ordered Sn1.5Ge0.5O3 (space group R3) by DFT-r2SCAN -> volumetric mass density 5.26 g cm⁻³, signed distance to the hull of all other phases (positive above) 57 meV atom⁻¹, cohesive energy (E_coh) 4.70 eV per atom
CsC2As (space group Cmcm) by DFT-r2SCAN -> volumetric mass density 4.01 g cm⁻³, signed distance to the hull of all other phases (positive above) 30 meV atom⁻¹, cohesive energy (E_coh) 4.97 eV per atom, density of states at the Fermi energy 0.29 per eV per atom
SnMg3N (space group Pm-3m) by DFT-r2SCAN -> volumetric mass density 4.12 g cm⁻³, signed distance to the hull of all other phases (positive above) 91 meV atom⁻¹, cohesive energy (E_coh) 3.12 eV per atom, density of states at the Fermi energy 0.58 per eV per atom
Be2CdMg2Te5 (space group P2_1) by r2SCAN+rVV10 -> volumetric mass density 4.72 g cm⁻³, signed distance to the hull of all other phases (positive above) 32 meV atom⁻¹, cohesive energy (E_coh) 3.19 eV per atom
CdSb2O6 (space group P4_2/mnm) by DFT-r2SCAN -> volumetric mass density 6.80 g cm⁻³, signed distance to the hull of all other phases (positive above) 48 meV atom⁻¹, cohesive energy (E_coh) 4.07 eV per atom
hexagonal SrNiO3 (space group P63/mmc) by r2SCAN+rVV10 -> volumetric mass density 5.52 g cm⁻³, signed distance to the hull of all other phases (positive above) 15 meV atom⁻¹, cohesive energy (E_coh) 5.08 eV per atom
TiMnO4 (space group P2_1/m) by r2SCAN+U -> volumetric mass density 4.30 g cm⁻³, signed distance to the hull of all other phases (positive above) 38 meV atom⁻¹
WRbF6 (space group R-3) by DFT-r2SCAN -> volumetric mass density 4.96 g cm⁻³, signed distance to the hull of all other phases (positive above) 1 meV atom⁻¹, cohesive energy (E_coh) 4.71 eV per atom
cubic perovskite SrFeO3 (space group Pm-3m) by r2SCAN+U -> volumetric mass density 5.57 g cm⁻³, signed distance to the hull of all other phases (positive above) -10 meV atom⁻¹, density of states at the Fermi energy 0.11 per eV per atom; vs experiment: density 5.488 g/cm³ (perovskite, from unit-cell volume)
rock-salt SrTe (space group Fm-3m) by r2SCAN+rVV10 -> volumetric mass density 4.81 g cm⁻³, cohesive energy (E_coh) 4.25 eV per atom; vs experiment: density 4.83 g/cm³ (rock-salt), cohesive energy 165 kcal/mol, or 3.58 eV per atom
Sn5Mg4La10O30 (space group P-1) by DFT-r2SCAN -> volumetric mass density 6.53 g cm⁻³, signed distance to the hull of all other phases (positive above) 93 meV atom⁻¹, cohesive energy (E_coh) 5.94 eV per atom
Be13Se15 (space group Pmmn) by r2SCAN+rVV10 -> volumetric mass density 4.35 g cm⁻³, signed distance to the hull of all other phases (positive above) 34 meV atom⁻¹, cohesive energy (E_coh) 4.09 eV per atom
Co18Fe6Na3SiP14 (space group Cmm2) by DFT-r2SCAN -> volumetric mass density 6.27 g cm⁻³, signed distance to the hull of all other phases (positive above) 76 meV atom⁻¹, cohesive energy (E_coh) 4.41 eV per atom, density of states at the Fermi energy 0.49 per eV per atom
MoGeSi (space group Pnma) by DFT (LDA) -> volumetric mass density 7.89 g cm⁻³, signed distance to the hull of all other phases (positive above) 29 meV atom⁻¹, density of states at the Fermi energy 0.10 per eV per atom
SnGeF8 (space group C2/m) by DFT-r2SCAN -> volumetric mass density 4.33 g cm⁻³, signed distance to the hull of all other phases (positive above) 9 meV atom⁻¹, cohesive energy (E_coh) 3.98 eV per atom
Lu2Ca3O6 (space group C2/m) by DFT-r2SCAN -> volumetric mass density 5.95 g cm⁻³, signed distance to the hull of all other phases (positive above) 86 meV atom⁻¹, cohesive energy (E_coh) 6.33 eV per atom